Compound & Symmetry & Theory & Daylight transmittance of a metal's 10 nm film by DMFT [%] & Paramagnet's gap in DMFT's optics [eV] & Weight of the conductivity under 0.5 eV by DMFT, as a share of the bands' [%] & Absorption coefficient at 5000 nm by DMFT [per μm] & Reflectance at 5000 nm by DMFT [%] & Solar absorptance of a flat surface by DMFT [%] \\
\hline
Zr2MnFe3 & R-3m & r2SCAN+DMFT at 600 K with a fixed double counting & 14 & 0.0 & 94 & 27.7 & 84 & 33.3 \\
GaCo$_6$Mn$_5$ & Cmmm & r2SCAN+DMFT at 600 K with a fixed double counting & 17 & 0.0 & 43 & 25.6 & 82 & 33.6 \\